First-principles data

Bi2WO6 (bismuth tungstate) (P4_2/mnm, tetragonal), neutral antisite bismuth on the tungsten sublattice, 36-atom cell, from the pure elements / hybrid DFT (HSE06) (remark: doubtful: it includes the strain energy of another functional's geometry) / E_form: 6.45 eV
NiC2N2S2 (C2/m, monoclinic), iron-for-nickel substitution, 1 in 4 / DFT (LDA) (remark: doubtful: the moment doesn't fit the electron count, so bands are partly filled on this k-mesh) / computed energy of the lowest unoccupied state relative to the highest occupied state: 0.000 eV
TaTiN (P3m1, trigonal), phosphorus-for-nitrogen substitution, 1 in 9 / r2SCAN+D3(BJ)-ATM / energy of substitution: 3.43 eV
Ni2Ti3HfSi4 (Amm2, orthorhombic) / HISS / computed band gap: 0.00 eV
Co3Cu3Te8 (R-3m), neutral Co vacancy, 28-atom cell, from the pure elements / PET-OMat-S (machine-learned potential) / E_form: 1.20 eV
Cu2K3CsP2 (Pm, monoclinic), neutral potassium-site vacancy (next to 2 Cs, 4 Cu, 5 K and 4 P), 32-atom cell, from the pure elements / DFT (PBEsol) / E_form: 0.82 eV
NbAu2Zn3 (P4/mmm), neutral Zn vacancy (next to 8 Au and 4 Zn), 24-atom cell / r2SCAN-L / density of states within about 0.4 eV of the Fermi energy: 0.434 states/eV per atom
AgCo4Ta (F-43m, cubic), neutral interstitial oxygen atom, 24-atom cell, from the pure elements / DFT (PBEsol) / E_form: -0.45 eV
KHI2 (I4/mcm, tetragonal) / hybrid DFT (HSE06) / atomic volume: 36.1 A^3/atom
Al2Ga4N3P3 (P2, monoclinic) / M11 / computed largest energy gap near the Fermi level: 4.972 eV / computed energy of the lowest unoccupied state relative to the highest occupied state: 4.972 eV
Bi2Sb4O8BrCl (I4/mmm) / SG4 / harmonic mean of the directional hole effective masses: 0.692 m_e
CuYSe2 (P3m1, trigonal), neutral interstitial hydrogen atom, 36-atom cell / DFT (PBEsol) (remark: doubtful) / computed energy of the lowest unoccupied state relative to the highest occupied state: 0.000 eV
HfTiNi4 (F-43m), Pt substituting for Ni, 1 in 16 / DFT (r2SCAN) / lattice constant a: 6.807 Å / average nearest-neighbor distance at the 6-coordinate dopant site: 2.499 Å / relative change in volume per atom: 2.159 %
HfGe (Cmcm), (001) surface, 9.6 Å film / r2SCAN+D3(BJ)+SOC / density of states within about 0.2 eV of the Fermi energy: 0.266 states/eV per atom
K4Ta3BiO12 (Im-3m), neutral Ta vacancy, 40-atom cell / DFT (PBEsol) (remark: doubtful: the moment doesn't fit the electron count, so bands are partly filled on this k-mesh) / computed largest energy gap near the Fermi level: 0.422 eV / computed energy of the lowest unoccupied state relative to the highest occupied state: 0.000 eV
FeGa5 (I4/mcm), Pt substituting for Fe, 1 in 8 / DFT (r2SCAN) / lattice constant a: 6.369 Å / c lattice constant: 9.534 Å / average nearest-neighbor distance at the 10-coordinate dopant site: 2.651 Å / relative change in volume per atom: 0.983 %
CoRhScSi2(1 0 0) (I-4m2, tetragonal), 7.7 Å film / DFT (r2SCAN) / workfunction: 4.45 eV
HfSr2Te4 (Pbam, orthorhombic), neutral interstitial oxygen atom, 28-atom cell, from the pure elements / DFT (PBEsol) / E_form: -2.50 eV
SnFe3(10-10) (P6_3/mmc, hexagonal), 4.6 Å film / hybrid DFT (HSE06) / net spin moment: 2.12 μ_B/atom
AgPd3La2P4 (P-4m2, tetragonal) / DFT (r2SCAN) / density of states within about 0.4 eV of the Fermi energy: 0.314 states/eV per atom
NaBiHf2O6 (C2/m), V substituting for Hf, 1 in 6 / DFT (PBEsol) / energy of substitution: 2.54 eV
CdSbP(1 0 0) (C2, monoclinic), 6.6 Å film / MS0 / EA: 4.35 eV
Ni4Co2Hf3Si6 (C2/m, monoclinic), platinum-for-nickel substitution (site 1 of 2), 1 in 12 / DFT (r2SCAN) / lattice constant a: 10.38 Å / unit-cell parameter b: 3.729 Å / c lattice constant: 11.19 Å / average nearest-neighbor distance at the 4-coordinate dopant site: 2.350 Å / relative change in volume per atom: 1.088 %
CrAlSe3 (P21/m), sheet, 2 layers / DFT (LDA) / maximum local spin moment: 2.776 Bohr magnetons / harmonic mean of the directional hole effective masses: 1.456 m_e
Bi2CoHf4 (C2/c, monoclinic) / vdW-DF2 / density of states within about 0.4 eV of the Fermi energy: 0.781 states/eV per atom
Hf3Zr2SSe9 (P3m1), neutral Hf-on-Zr antisite (site 2 of 2), 45-atom cell, from the pure elements / r2SCAN+D3(BJ) / E_form: 0.07 eV
CuAgY (I4mm, tetragonal) / DFT (PBEsol) / B0: 90 GPa
Fe2Ge(1 0 0) (I4/mmm, tetragonal), 7.6 Å film / PBEsol+DMFT / largest screened d-shell local moment in the paramagnetic phase: 2.383 Bohr magnetons / max. instantaneous d moment: 2.638 Bohr magnetons
SrIr2Ge2 (I4/mmm), (100) surface, 8.4 Å film / DFT (PBEsol) / workfunction: 4.03 eV
IrYSi3(1 0 0) (I4mm, tetragonal), 8.3 Å film / DFT (PBEsol) / density of states within about 0.2 eV of the Fermi energy: 0.401 states/eV per atom
L12 Cu3Au (Pm-3m, cubic), lutetium-for-gold substitution, 1 in 8 / hybrid DFT (HSE06) / density of states within about 0.4 eV of the Fermi energy: 0.242 states/eV per atom
α-silicon nitride (P31c, trigonal), rhenium-for-silicon substitution (site 1 of 2), 1 in 12 / TASK / total magnetic moment per cell: 0.998 Bohr magnetons / maximum local spin moment: 0.875 Bohr magnetons